When a random mixed crystal of Ru1−xCox (x = 0.5) (space group P6_3/mmc, No. 194) is calculated with DFT (r2SCAN), the average NN distance d(Ru–Ru) is 2.60 Å, the average Ru–Co nearest-neighbor distance is 2.60 Å and the average NN distance d(Co–Co) is 2.55 Å.
We ran r2SCAN+rVV10 on a random alloy of Zn0.1Cd0.9Te (space group P63mc) and found that its average Zn–Te nearest-neighbor distance is 2.66 Å and its average Cd–Te nearest-neighbor distance is 2.82 Å.
We ran DFT (r2SCAN) on a random mixed crystal of Nb3Te0.75Au0.25 (space group Pm-3n, No. 223) and found that its average Nb–Te nearest-neighbor distance is 2.94 Å and its average Nb–Au nearest-neighbor distance is 2.93 Å.
We ran DFT (r2SCAN) on a random mixed crystal of TixHf1−xO2 (x = 0.625) (space group Pbca, No. 61) and found that its average Ti–O nearest-neighbor distance is 1.98 Å and its average Hf–O nearest-neighbor distance is 2.07 Å.
When a random mixed crystal of AgGaxIn1−xO2 (x = 0.5) (space group R-3m, No. 166) is calculated with DFT (r2SCAN), the average Ga–O nearest-neighbor distance is 2.01 Å and the average In–O nearest-neighbor distance is 2.16 Å.
When a random mixed crystal of Zr5Ag0.714Al0.286Sb3 (space group P6_3/mcm, No. 193) is calculated with DFT (r2SCAN), the average Zr–Ag nearest-neighbor distance is 2.83 Å, the average Zr–Al nearest-neighbor distance is 2.79 Å, the average NN distance d(Ag–Ag) is 2.97 Å, the average Ag–Al nearest-neighbor distance is 2.89 Å and the average NN distance d(Al–Al) is 2.96 Å.
When a random mixed crystal of (BixV1−x)2Te3 (x = 0.9585) (space group R-3m, No. 166) is calculated with r2SCAN+rVV10, the average Bi–Te nearest-neighbor distance is 3.16 Å and the average V–Te nearest-neighbor distance is 2.85 Å.
When a random mixed crystal of GeS1−xSex (x = 0.25) (space group Pnma, No. 62) is calculated with r2SCAN+rVV10, the average Ge–S nearest-neighbor distance is 2.43 Å and the average Ge–Se nearest-neighbor distance is 2.55 Å.
We ran r2SCAN+rVV10 on a random mixed crystal of ZnSnxSi1−xAs2 (x = 0.5) (space group I-42d, No. 122) and found that its average Sn–As nearest-neighbor distance is 2.59 Å and its average Si–As nearest-neighbor distance is 2.38 Å.
We ran DFT (r2SCAN) on a random mixed crystal of InxGa1−xN (x = 0.117) (space group P6_3mc, No. 186) and found that its average In–N nearest-neighbor distance is 2.12 Å and its average Ga–N nearest-neighbor distance is 1.95 Å.
When a random mixed crystal of (GaxSc1−x)2O3 (x = 0.75) (space group C2/m, No. 12) is calculated with DFT (r2SCAN), the average Ga–O nearest-neighbor distance is 1.95 Å and the average Sc–O nearest-neighbor distance is 2.05 Å.
When a random alloy of Zr2Co0.5Ir0.5 (space group I4/mcm) is calculated with DFT (r2SCAN), the average Zr–Co nearest-neighbor distance is 2.75 Å, the average Zr–Ir nearest-neighbor distance is 2.79 Å, the average NN distance d(Co–Co) is 2.76 Å, the average Co–Ir nearest-neighbor distance is 2.83 Å and the average NN distance d(Ir–Ir) is 2.91 Å.
We ran r2SCAN+rVV10 on a random alloy of Cd0.886Zn0.114Te (space group F-43m) and found that its average Cd–Te nearest-neighbor distance is 2.82 Å and its average Zn–Te nearest-neighbor distance is 2.66 Å.
When a random alloy of Cd0.371Zn0.629Te (space group F-43m) is calculated with r2SCAN+rVV10, the average Cd–Te nearest-neighbor distance is 2.80 Å and the average Zn–Te nearest-neighbor distance is 2.65 Å.
We ran DFT (r2SCAN) on a random mixed crystal of Ti2.25Ta0.75AlC2 (space group P6_3/mmc, No. 194) and found that its average Ti–C nearest-neighbor distance is 2.14 Å and its average Ta–C nearest-neighbor distance is 2.17 Å.
When a random alloy of PbZr0.25Hf0.75O3 (space group Pbam) is calculated with DFT (r2SCAN), the average Zr–O nearest-neighbor distance is 2.11 Å and the average Hf–O nearest-neighbor distance is 2.10 Å.
When a random mixed crystal of W1−xMox (x = 0.25) (space group Im-3m, No. 229) is calculated with DFT (r2SCAN), the average NN distance d(W–W) is 2.74 Å, the average W–Mo nearest-neighbor distance is 2.74 Å and the average NN distance d(Mo–Mo) is 2.74 Å.
When a random mixed crystal of CuGaTeS (space group I-42d, No. 122) is calculated with r2SCAN+rVV10, the average Cu–Te nearest-neighbor distance is 2.56 Å, the average Cu–S nearest-neighbor distance is 2.31 Å, the average Ga–Te nearest-neighbor distance is 2.59 Å and the average Ga–S nearest-neighbor distance is 2.34 Å.
When a random alloy of Pt0.75Rh0.25 (space group Fm-3m) is calculated with DFT (r2SCAN), the average NN distance d(Pt–Pt) is 2.77 Å, the average Pt–Rh nearest-neighbor distance is 2.75 Å and the average NN distance d(Rh–Rh) is 2.73 Å.
When a random alloy of FeNiMnAl (space group I4/mmm) is calculated with DFT (r2SCAN), the average NN distance d(Fe–Fe) is 2.80 Å, the average Fe–Ni nearest-neighbor distance is 2.99 Å, the average Fe–Mn nearest-neighbor distance is 2.55 Å, the average Fe–Al nearest-neighbor distance is 2.55 Å, the average NN distance d(Ni–Ni) is 2.89 Å and the average Ni–Mn nearest-neighbor distance is 2.50 Å.
When a random mixed crystal of AlxGa1−xP (x = 0.892) (space group F-43m, No. 216) is calculated with DFT (r2SCAN), the average Al–P nearest-neighbor distance is 2.37 Å and the average Ga–P nearest-neighbor distance is 2.37 Å.
When a random mixed crystal of CaxY1−xMo6S8 (x = 0.5) (space group R-3, No. 148) is calculated with DFT (r2SCAN), the average Ca–S nearest-neighbor distance is 2.99 Å and the average Y–S nearest-neighbor distance is 2.95 Å.
We ran r2SCAN+U on a random mixed crystal of SrMoxGe1−xO3 (x = 0.5) (space group P4/mmm, No. 123) and found that its average Mo–O nearest-neighbor distance is 2.02 Å and its average Ge–O nearest-neighbor distance is 1.91 Å.
When a random mixed crystal of FeCo1−xSix (x = 0.267) (space group Pm-3m, No. 221) is calculated with DFT (r2SCAN), the average Fe–Co nearest-neighbor distance is 2.45 Å and the average Fe–Si nearest-neighbor distance is 2.45 Å.